First-principles data

K₂MgI₂Br₂ (C2/m, No. 12) by r²SCAN+rVV10 → distance between the nearest magnesium and bromine atoms 2.56 Å, distance between the nearest magnesium and iodine atoms 3.02 Å, distance between the nearest potassium and bromine atoms 3.17 Å
Ca2Pt4AlSn3 (P-4m2) by DFT (r2SCAN) → distance between the nearest platinum and tin atoms 2.61 Å, distance between the nearest platinum and aluminum atoms 2.62 Å, distance between the nearest calcium and tin atoms 3.37 Å
LaPdAuGe2 (P4/nmm) by DFT (r2SCAN) → distance between the nearest palladium and germanium atoms 2.46 Å, distance between the nearest gold and germanium atoms 2.66 Å, distance between the nearest lanthanum and germanium atoms 3.33 Å
Ti₄ZnGeN₂ (P6̄m2, No. 187) by DFT (r2SCAN) → distance between the nearest titanium and nitrogen atoms 2.06 Å, distance between the nearest titanium and germanium atoms 2.70 Å, distance between the nearest titanium and zinc atoms 2.80 Å
NaCdSbTe₃ (P2₁/m, No. 11) by r²SCAN+rVV10 → distance between the nearest cadmium and tellurium atoms 2.81 Å, distance between the nearest antimony and tellurium atoms 2.85 Å, distance between the nearest sodium and tellurium atoms 3.25 Å
Cu₂CrF₆ (Pnnm, No. 58) by r²SCAN+U → distance between the nearest chromium and fluorine atoms 1.91 Å, distance between the nearest copper and fluorine atoms 1.98 Å
HoCu₄Au (F4̄3m, No. 216) by DFT (r2SCAN) → shortest Cu–Cu distance 2.47 Å, distance between the nearest copper and gold atoms 2.91 Å, distance between the nearest holmium and copper atoms 2.92 Å
GeVSe₃ (P1̄, No. 2) by r²SCAN+rVV10 → shortest Ge–Ge distance 2.35 Å, distance between the nearest germanium and selenium atoms 2.36 Å, distance between the nearest vanadium and selenium atoms 2.59 Å
K₂La₂SnS₆ (C2/m, No. 12) by r²SCAN+rVV10 → distance between the nearest tin and sulfur atoms 2.57 Å, distance between the nearest lanthanum and sulfur atoms 2.87 Å, distance between the nearest potassium and sulfur atoms 3.18 Å
Zr2Mn3Fe (Ama2) by DFT (r2SCAN) → shortest Mn–Mn distance 2.49 Å, distance between the nearest manganese and iron atoms 2.54 Å, distance between the nearest zirconium and iron atoms 2.88 Å
Rb3KCu2F9 (P-3m1) by DFT (r2SCAN) → distance between the nearest copper and fluorine atoms 1.90 Å, distance between the nearest potassium and fluorine atoms 2.47 Å, distance between the nearest rubidium and fluorine atoms 2.90 Å
CrTh₂N₃ (Immm, No. 71) by DFT (r2SCAN) → distance between the nearest chromium and nitrogen atoms 1.94 Å, distance between the nearest thorium and nitrogen atoms 2.43 Å
Sc4AuSnN (Cmcm) by DFT (r2SCAN) → distance between the nearest scandium and nitrogen atoms 2.19 Å, distance between the nearest scandium and gold atoms 2.77 Å, distance between the nearest scandium and tin atoms 2.88 Å
Ca₂Cu₁₅Ag₂ (R3̄m, No. 166) by DFT (r2SCAN) → shortest Cu–Cu distance 2.46 Å, shortest Ag–Ag distance 2.61 Å, distance between the nearest calcium and silver atoms 3.00 Å
K₂YNb₆Cl₁₈ (R3̄, No. 148) by DFT (r2SCAN) → distance between the nearest niobium and chlorine atoms 2.46 Å, distance between the nearest yttrium and chlorine atoms 2.66 Å, distance between the nearest potassium and chlorine atoms 3.44 Å
Pm₂O₃ (Ia3̄, No. 206) by DFT (r2SCAN) → distance between the nearest promethium and oxygen atoms 2.34 Å
Ag5ZnGa2 (Pbam) by DFT (r2SCAN) → distance between the nearest silver and zinc atoms 2.78 Å, distance between the nearest silver and gallium atoms 2.80 Å
V₂CrIrN (P4/mmm, No. 123) by DFT (r2SCAN) → distance between the nearest chromium and nitrogen atoms 1.93 Å, distance between the nearest vanadium and nitrogen atoms 1.95 Å, distance between the nearest vanadium and iridium atoms 2.75 Å
Ni₆Cu₅Zn (Immm, No. 71) by DFT (r2SCAN) → distance between the nearest nickel and copper atoms 2.46 Å, distance between the nearest nickel and zinc atoms 2.49 Å
TlWBr₃Cl₃ (Cm, No. 8) by r²SCAN+U+rVV10 → distance between the nearest tungsten and chlorine atoms 2.31 Å, distance between the nearest tungsten and bromine atoms 2.45 Å, distance between the nearest thallium and chlorine atoms 3.35 Å
La₃NpO₆Cl₃ (P6₃/m, No. 176) by r²SCAN+U → distance between the nearest neptunium and oxygen atoms 2.08 Å, distance between the nearest lanthanum and oxygen atoms 2.45 Å, distance between the nearest lanthanum and chlorine atoms 3.06 Å
alpha-(O₂)AuF₆ by r²SCAN+rVV10 → shortest O–O distance 1.14 Å, distance between the nearest gold and fluorine atoms 1.90 Å
La₇Pt₅Ag (Cmcm, No. 63) by DFT (r2SCAN) → distance between the nearest lanthanum and platinum atoms 2.87 Å, distance between the nearest lanthanum and silver atoms 3.19 Å
MgCrO₃ (Pnma, No. 62) by r²SCAN+U → distance between the nearest chromium and oxygen atoms 1.88 Å, distance between the nearest magnesium and oxygen atoms 2.01 Å